DFT results

| Crystal | Theory | Remark | Magnetization M [μB per atom] |
|---|---|---|---|
| filled skutterudite PrRu₄P₁₂ | PBE | 4f moments left out | 0.00 |